First-principles data

[DFT (r2SCAN)] Hg2Cd5SeTe6 (#44), Bi(Te) (site 1 of 3), sublattice concentration 1/12: theoretical ε(lowest unoccupied) − ε(highest occupied) = 0.000 eV
[vdW-DF-cx] 1T-PtSe2 (P-3m1): DOS within ~0.4 eV of EF = 0.264 states/eV per atom